[transition-state theory on ωB97M-V//r²SCAN+rVV10] La2O3(0001) (hexagonal, hydroxylated, 10.0 OH/nm²), reaction [C6H6N]* + Ru(EtCp)2 → EtCp* + [C6H6N]Ru(EtCp) (Ru(EtCp)2 = bis(ethylcyclopentadienyl)ruthenium) at a full inhibitor layer of aniline (bound by aniline + OH* → C6H6N* + H2O; 3.3 per nm²), less one molecule per cell,, 1.20 nm² cell, gas at 10 Pa (remark: not checked against measurements; from a constrained structure, not a true saddle; the constraint may raise the top; the slab has a lower form; the surface has many forms, and lower ones may exist; the true top may be higher; with estimated vibrations): log10 of the rate constant of the reaction from the adsorbed state in s⁻¹ (250 °C) = -29.4
[rev-vdW-DF2//r²SCAN+rVV10] bare W(110), reaction HfCl4 → HfCl3* + Cl* at a full inhibitor layer of CF3C2H4SH (bound by CF3C2H4SH → C3H4SF3* + ½ H2; 6.1 per nm²), 1.48 nm² cell (remark: not checked against measurements; a product has no bond to the surface, and might desorb; includes a rearrangement of the surface; the inhibitors move aside, over an unknown barrier): reaction energy (from the separated reactants to the adsorbed products) = 0.37 eV